Relaxed structures from a DFT study of O on As's site at the As core of the 30° Shockley partial in BAs (F-43m)

They can include metastable forms and reference structures, such as a clean host or a free molecule. Learned potentials proposed many of the starting structures, and made any amorphous part.

The defect in the dipole's cell (As287B288O, charge -1), relaxed in r2SCAN:
576
Lattice="18.0959 -16.6167 0.8433 17.1672 16.6167 -0.6945 0 0 13.5337" pbc="T T T"
As 10.552 7.941 -0.265
B 12.526 8.63 -0.168
B 24.26 8.665 -0.209
B 14.558 3.094 -0.051
As 14.516 5.168 -0.112
As 20.397 5.184 -0.092
B 16.475 5.862 -0.09
B 22.336 5.887 -0.137
As 16.463 7.935 -0.104
As 22.321 7.953 -0.147
B 18.421 8.628 -0.1
As 12.546 10.716 -0.147
As 18.434 10.7 -0.078
B 14.524 11.397 -0.085
B 20.389 11.393 -0.1
As 20.428 13.462 -0.051
As 18.504 2.414 -0.018
B 20.44 3.113 -0.046
As 14.576 13.473 -0.017
B 16.553 14.167 0.007
As 16.653 -0.352 0.094
B 12.698 0.323 0.113
B 18.585 0.341 0.07
B 10.922 -2.454 0.243
B 22.654 -2.407 0.224
As 10.737 -0.401 0.173
As 24.711 -5.856 0.38
B 9.014 -5.181 0.425
As 8.995 -3.094 0.406
As 26.688 -3.017 0.422
As 7.09 -5.899 0.499
B 26.683 -5.132 0.472
B 5.213 -2.478 0.583
As 5.437 -0.412 0.717
B 28.71 -2.373 0.774
B 3.485 0.329 0.829
As 34.783 -0.356 0.974
B 32.865 0.353 1.02
As 3.587 2.414 1.005
B 5.594 3.055 1.084
As 28.857 -0.293 1.155
As 5.615 5.154 1.165
B 29.115 3.19 1.296
As 29.138 5.241 1.324
B 7.588 5.845 1.321
B 25.25 5.925 1.443
As 25.237 7.977 1.45
B 9.567 8.657 1.39
As 9.535 2.263 1.502
As 27.181 2.527 1.487
As 11.528 5.126 1.497
As 23.32 5.202 1.54
As 13.505 7.928 1.54
As 21.432 2.424 1.646
B 11.548 3.017 1.567
B 23.357 3.133 1.582
As 17.467 5.176 1.61
B 13.506 5.839 1.558
B 19.417 5.872 1.599
As 19.402 7.944 1.587
B 15.476 8.621 1.582
B 21.353 8.645 1.557
As 15.495 10.701 1.607
As 21.362 10.719 1.576
B 17.462 11.392 1.623
B 21.528 0.351 1.729
As 15.563 2.409 1.662
B 17.511 3.104 1.66
As 17.512 13.468 1.683
B 19.478 14.16 1.671
B 17.759 -13.475 1.845
As 13.709 -0.36 1.8
As 19.594 -0.348 1.762
As 25.398 -0.292 1.752
B 15.652 0.339 1.768
As 15.799 -14.172 1.854
As 17.802 -11.404 1.907
B 19.767 -10.717 1.925
B 15.865 -7.943 1.946
As 15.847 -5.875 1.935
B 17.795 -5.185 1.923
As 11.89 -3.127 1.948
As 17.747 -3.114 1.874
B 13.819 -2.43 1.886
B 19.693 -2.421 1.871
B 9.508 0.122 1.871
B 13.914 -10.694 1.958
As 13.918 -8.631 1.977
As 19.782 -8.642 1.95
B 21.747 -7.956 1.994
As 21.739 -5.876 1.975
B 11.935 -5.192 1.989
B 23.701 -5.174 2.036
As 23.667 -3.093 1.965
B 25.62 -2.357 2.021
As 25.697 -8.669 2.139
B 10.013 -7.946 2.072
As 9.996 -5.883 2.078
B 8.057 -2.217 2.134
O 8.067 -0.606 2.136
As 27.679 -5.857 2.208
B 6.151 -5.197 2.217
B 27.168 0.573 2.172
As 6.158 -3.114 2.259
B 29.665 -5.194 2.376
As 29.708 -3.112 2.45
B 6.643 0.133 2.394
B 31.713 -2.44 2.525
As 2.443 -0.365 2.482
B 0.505 0.346 2.535
As 31.909 -0.353 2.694
B 30.031 0.351 2.775
As 6.628 2.298 2.769
As 30.083 2.456 2.926
B 28.164 5.938 3.033
B 8.581 3.034 3.108
B 26.207 3.293 3.138
As 8.581 5.134 3.06
As 26.205 5.299 3.131
As 10.554 7.945 3.117
B 10.55 5.846 3.154
B 22.341 5.882 3.244
As 22.323 7.947 3.235
B 12.526 8.634 3.217
B 24.265 8.644 3.17
As 12.545 10.721 3.238
As 12.589 2.384 3.303
As 24.325 2.463 3.277
B 14.551 3.092 3.326
B 20.446 3.11 3.335
As 14.512 5.165 3.27
As 20.401 5.181 3.289
B 16.473 5.86 3.291
As 16.462 7.934 3.278
B 18.419 8.627 3.282
As 18.432 10.699 3.304
B 14.522 11.399 3.301
B 20.387 11.394 3.287
As 20.423 13.463 3.343
B 18.601 0.342 3.445
B 24.36 0.371 3.39
As 18.508 2.414 3.362
As 14.571 13.476 3.37
B 16.549 14.167 3.392
As 18.721 -14.181 3.519
B 20.702 -13.491 3.543
As 10.711 -0.411 3.548
As 16.661 -0.351 3.465
As 22.475 -0.335 3.458
B 12.669 0.321 3.456
B 14.852 -13.463 3.572
As 14.882 -11.394 3.627
As 20.744 -11.416 3.614
B 16.834 -10.707 3.608
As 16.843 -8.636 3.632
B 18.798 -7.948 3.636
As 18.784 -5.876 3.624
B 14.863 -5.185 3.625
B 20.739 -5.187 3.645
As 14.814 -3.117 3.579
As 20.693 -3.114 3.588
B 16.752 -2.423 3.552
B 22.64 -2.407 3.61
B 22.722 -10.742 3.677
As 22.739 -8.652 3.699
As 10.996 -8.628 3.74
B 12.94 -7.94 3.679
As 12.921 -5.878 3.669
B 10.913 -2.459 3.66
B 24.709 -7.957 3.796
As 24.713 -5.858 3.762
B 9.011 -5.188 3.777
As 8.984 -3.1 3.792
As 26.703 -3.032 3.798
As 7.09 -5.912 3.883
B 26.689 -5.139 3.852
B 5.204 -2.469 4.002
B 27.23 0.569 3.997
B 28.737 -2.39 4.135
As 5.416 -0.398 4.095
B 3.46 0.334 4.158
As 34.772 -0.355 4.368
As 28.988 -0.316 4.414
B 32.843 0.352 4.423
As 3.58 2.415 4.376
B 5.585 3.06 4.45
As 5.613 5.159 4.527
B 29.134 3.199 4.642
As 27.213 2.518 4.715
As 29.144 5.245 4.691
B 7.586 5.847 4.703
B 9.566 8.658 4.775
As 9.621 2.345 4.897
As 11.555 5.158 4.883
As 23.317 5.202 4.932
B 13.521 5.858 4.943
B 25.248 5.925 4.854
As 13.515 7.938 4.923
As 25.237 7.974 4.852
B 21.341 8.624 4.94
As 25.524 -0.278 5.011
As 15.563 2.408 5.039
As 21.427 2.423 5.037
B 11.585 3.076 4.955
B 17.51 3.101 5.039
B 23.352 3.134 4.973
As 17.464 5.172 4.991
B 19.413 5.865 4.98
As 19.394 7.933 4.969
B 15.481 8.626 4.965
As 15.498 10.702 4.989
As 21.342 10.686 4.962
B 17.463 11.393 5.006
B 15.655 0.337 5.132
B 21.509 0.35 5.135
As 17.508 13.467 5.066
B 19.467 14.162 5.056
As 15.793 -14.173 5.241
B 17.756 -13.476 5.229
As 13.716 -0.364 5.16
As 19.584 -0.349 5.16
As 17.801 -11.404 5.289
B 13.918 -10.691 5.335
B 19.766 -10.717 5.305
As 19.782 -8.64 5.332
B 15.866 -7.942 5.327
As 15.848 -5.875 5.316
B 17.794 -5.185 5.305
As 11.905 -3.141 5.334
As 17.747 -3.114 5.256
As 23.68 -3.081 5.343
B 13.829 -2.433 5.266
B 19.69 -2.422 5.255
B 9.767 0.29 5.255
As 13.92 -8.63 5.356
B 10.016 -7.956 5.447
B 21.749 -7.954 5.374
As 10.004 -5.899 5.446
As 21.742 -5.871 5.356
B 11.942 -5.203 5.371
B 23.707 -5.167 5.416
B 25.645 -2.344 5.384
As 25.696 -8.668 5.523
As 27.675 -5.855 5.594
B 6.115 -5.249 5.606
B 8.043 -2.528 5.563
As 6.125 -3.2 5.655
B 29.659 -5.188 5.765
As 29.696 -3.101 5.844
As 2.437 -0.362 5.849
B 31.695 -2.432 5.915
B 0.514 0.347 5.904
B 6.255 0.322 5.861
As 8.052 -0.545 6.008
As 31.814 -0.339 6.104
B 29.862 0.387 6.194
As 6.537 2.38 6.171
As 30.033 2.471 6.315
As 8.574 5.132 6.446
B 28.174 5.915 6.412
B 8.567 3.026 6.488
B 26.268 3.121 6.509
As 26.241 5.205 6.506
B 10.551 5.849 6.537
As 10.553 7.947 6.501
B 22.334 5.878 6.629
As 22.317 7.94 6.619
B 12.528 8.634 6.598
B 24.257 8.644 6.556
As 12.547 10.719 6.619
B 24.509 0.383 6.739
As 12.622 2.396 6.689
As 18.503 2.412 6.745
As 24.346 2.443 6.653
B 14.571 3.102 6.712
B 20.439 3.11 6.719
As 14.523 5.174 6.654
As 20.395 5.179 6.673
B 16.479 5.864 6.675
As 16.463 7.936 6.662
B 18.419 8.625 6.666
As 18.426 10.696 6.689
B 14.524 11.398 6.68
B 20.378 11.385 6.671
As 14.573 13.474 6.748
As 20.407 13.456 6.726
As 16.656 -0.354 6.845
As 22.554 -0.336 6.819
B 18.586 0.34 6.827
B 16.547 14.168 6.771
As 18.722 -14.179 6.898
B 20.697 -13.487 6.921
B 16.755 -2.425 6.934
As 10.87 -0.383 6.935
B 12.778 0.326 6.858
B 14.829 -13.468 6.958
As 14.873 -11.396 7.011
As 20.742 -11.413 6.993
B 16.829 -10.709 6.991
As 16.841 -8.637 7.015
B 18.798 -7.948 7.019
As 18.785 -5.875 7.006
B 14.864 -5.19 7.007
B 20.742 -5.185 7.027
As 14.821 -3.121 6.961
As 20.699 -3.109 6.969
B 10.93 -2.466 7.033
B 22.653 -2.407 6.989
B 22.72 -10.741 7.054
As 22.738 -8.651 7.079
As 10.997 -8.647 7.12
B 12.942 -7.952 7.061
As 12.925 -5.89 7.052
As 24.711 -5.855 7.146
B 24.708 -7.955 7.179
B 9.048 -5.282 7.179
B 26.684 -5.131 7.238
As 9.036 -3.255 7.179
As 26.689 -3.016 7.188
As 7.09 -5.929 7.268
B 5.181 -2.47 7.377
B 28.711 -2.372 7.54
As 5.232 -0.369 7.504
B 3.346 0.346 7.588
As 34.779 -0.355 7.729
B 32.863 0.354 7.778
As 3.549 2.429 7.771
B 5.552 3.109 7.847
As 28.86 -0.292 7.921
As 5.596 5.185 7.923
B 29.115 3.192 8.063
As 29.137 5.244 8.09
B 7.581 5.852 8.087
B 25.25 5.914 8.209
As 25.24 7.961 8.215
B 9.567 8.66 8.157
As 9.641 2.355 8.273
As 27.181 2.528 8.254
B 11.603 3.084 8.335
B 23.356 3.129 8.349
As 11.562 5.164 8.264
As 23.319 5.196 8.307
B 13.526 5.864 8.326
As 13.516 7.943 8.307
B 15.481 8.629 8.35
B 21.341 8.621 8.324
As 21.341 10.682 8.343
As 15.574 2.41 8.428
As 21.429 2.421 8.412
B 17.516 3.104 8.426
As 17.468 5.174 8.377
B 19.414 5.865 8.366
As 19.395 7.932 8.354
As 15.494 10.705 8.374
B 17.457 11.393 8.391
B 19.453 14.162 8.441
As 19.589 -0.35 8.528
As 25.398 -0.292 8.519
B 15.687 0.338 8.53
B 21.524 0.349 8.495
As 17.498 13.467 8.451
As 15.796 -14.171 8.617
B 17.755 -13.475 8.607
As 17.749 -3.114 8.64
B 13.844 -2.435 8.649
B 19.693 -2.422 8.637
As 13.771 -0.363 8.559
B 9.884 0.309 8.616
As 17.8 -11.403 8.671
B 13.915 -10.695 8.725
B 19.764 -10.715 8.688
As 13.918 -8.633 8.744
As 19.78 -8.64 8.714
B 15.865 -7.944 8.713
As 15.848 -5.876 8.701
As 21.738 -5.875 8.74
B 17.795 -5.186 8.689
As 11.92 -3.146 8.712
As 23.666 -3.092 8.732
B 10.029 -7.988 8.837
B 21.746 -7.956 8.756
As 10.025 -5.949 8.841
B 11.95 -5.213 8.754
B 23.7 -5.174 8.802
B 25.62 -2.356 8.788
As 25.695 -8.664 8.907
B 8.066 -2.593 8.887
As 8.069 -0.567 8.888
B 27.169 0.574 8.94
As 27.679 -5.855 8.975
B 6.115 -5.254 8.983
As 6.123 -3.203 9.024
B 29.666 -5.193 9.143
As 29.709 -3.111 9.217
B 6.26 0.323 9.187
B 31.714 -2.439 9.293
As 2.372 -0.36 9.26
B 0.461 0.349 9.309
As 31.915 -0.353 9.462
B 30.035 0.352 9.543
As 6.542 2.384 9.535
As 30.084 2.458 9.694
As 8.575 5.133 9.826
B 28.166 5.935 9.809
B 8.575 3.025 9.864
B 26.207 3.292 9.907
As 26.205 5.297 9.901
B 10.552 5.85 9.919
As 10.553 7.949 9.885
B 24.266 8.626 9.937
As 24.324 2.462 10.046
As 14.524 5.175 10.038
B 22.34 5.875 10.012
As 16.464 7.937 10.046
As 22.321 7.936 10.002
B 12.528 8.637 9.984
B 18.419 8.626 10.05
As 12.545 10.723 10.007
As 12.627 2.398 10.072
As 18.508 2.412 10.131
B 14.574 3.103 10.096
B 20.445 3.107 10.104
As 20.399 5.177 10.057
B 16.48 5.865 10.059
As 18.428 10.697 10.071
B 14.522 11.4 10.07
B 20.38 11.386 10.05
As 14.569 13.477 10.141
As 20.412 13.457 10.102
As 16.666 -0.353 10.242
As 22.473 -0.336 10.226
B 12.793 0.328 10.232
B 18.603 0.341 10.218
B 24.359 0.37 10.157
B 16.545 14.168 10.164
As 18.704 -14.178 10.288
B 14.853 -13.463 10.341
B 20.679 -13.479 10.313
As 14.824 -3.119 10.349
B 16.759 -2.424 10.322
As 10.897 -0.381 10.305
As 14.882 -11.394 10.396
As 20.734 -11.407 10.382
B 16.834 -10.708 10.376
B 22.711 -10.728 10.446
As 16.843 -8.636 10.4
B 12.943 -7.946 10.449
B 18.798 -7.949 10.404
As 12.927 -5.886 10.441
As 18.783 -5.877 10.392
B 14.866 -5.188 10.395
B 20.739 -5.189 10.413
As 20.692 -3.115 10.356
B 10.939 -2.465 10.4
B 22.639 -2.407 10.378
As 10.999 -8.634 10.521
As 22.734 -8.644 10.468
As 24.713 -5.857 10.529
B 9.053 -5.286 10.546
As 9.046 -3.257 10.537
B 24.707 -7.955 10.564
As 7.097 -5.939 10.644
B 26.689 -5.138 10.619
As 26.703 -3.031 10.566
B 5.188 -2.469 10.746
B 27.231 0.568 10.764
B 28.738 -2.39 10.903
As 5.261 -0.372 10.865
B 3.366 0.345 10.954
As 3.554 2.427 11.147
As 34.767 -0.356 11.154
As 28.99 -0.316 11.182
B 32.841 0.351 11.203
B 5.556 3.099 11.221
As 5.598 5.179 11.303
B 29.135 3.198 11.413
As 27.214 2.518 11.484
As 29.144 5.245 11.466
B 7.581 5.847 11.469
B 9.565 8.658 11.543
As 9.641 2.351 11.65
As 11.56 5.163 11.647
B 25.248 5.926 11.626
As 25.237 7.975 11.626
B 11.597 3.084 11.716
B 23.352 3.134 11.742
As 23.318 5.202 11.701
B 13.525 5.862 11.709
B 19.414 5.866 11.749
As 13.516 7.94 11.691
As 19.396 7.934 11.736
B 15.483 8.628 11.733
B 21.343 8.626 11.705
As 21.346 10.689 11.722
As 8.063 -0.551 11.793
As 25.524 -0.278 11.779
As 15.567 2.408 11.815
As 21.427 2.424 11.806
B 17.513 3.102 11.811
As 17.466 5.173 11.761
As 15.5 10.703 11.758
B 17.464 11.393 11.775
As 17.511 13.467 11.834
B 19.472 14.163 11.822
As 19.584 -0.349 11.933
B 9.872 0.299 11.95
B 15.665 0.338 11.926
B 21.509 0.35 11.905
As 15.791 -14.173 12.014
B 17.754 -13.477 12.003
As 17.747 -3.114 12.028
B 13.834 -2.433 12.035
B 19.691 -2.422 12.025
As 13.729 -0.364 11.961
As 17.8 -11.404 12.06
B 13.919 -10.691 12.106
B 19.764 -10.716 12.079
As 13.92 -8.63 12.128
As 19.781 -8.64 12.102
B 21.748 -7.954 12.146
B 15.866 -7.942 12.098
As 15.848 -5.875 12.087
As 21.742 -5.872 12.126
B 11.944 -5.202 12.14
B 17.795 -5.185 12.075
As 11.911 -3.139 12.094
As 23.679 -3.081 12.11
B 10.017 -7.955 12.239
As 10.006 -5.897 12.245
B 23.707 -5.167 12.184
B 8.069 -2.532 12.214
B 25.645 -2.344 12.152
As 25.695 -8.667 12.29
As 27.675 -5.855 12.362
B 6.122 -5.245 12.355
As 6.142 -3.196 12.386
B 29.659 -5.188 12.533
B 6.366 0.303 12.544
As 29.696 -3.102 12.613
B 31.694 -2.433 12.685
As 2.447 -0.364 12.653
B 0.522 0.346 12.703
As 31.813 -0.34 12.878
As 6.551 2.366 12.901
B 29.861 0.386 12.965
As 30.034 2.469 13.085
B 8.555 3.012 13.237
As 8.573 5.124 13.208
B 28.172 5.919 13.188
B 26.268 3.122 13.278
As 26.24 5.207 13.277
B 10.545 5.84 13.301
As 24.347 2.444 13.421
B 24.51 0.383 13.506
As 12.6 2.386 13.458
As 22.556 -0.336 13.587
As 18.725 -14.18 13.676
B 14.83 -13.469 13.729
B 20.701 -13.488 13.701
As 14.813 -3.118 13.735
As 20.699 -3.109 13.737
B 16.75 -2.424 13.707
As 14.874 -11.397 13.781
As 20.744 -11.414 13.769
B 16.829 -10.709 13.761
B 22.723 -10.745 13.836
As 16.842 -8.637 13.784
B 12.939 -7.946 13.833
B 18.798 -7.948 13.789
As 12.92 -5.882 13.825
As 18.785 -5.875 13.775
B 14.861 -5.187 13.779
B 20.742 -5.185 13.796
As 22.739 -8.654 13.855
As 10.995 -8.639 13.902
B 24.709 -7.956 13.948
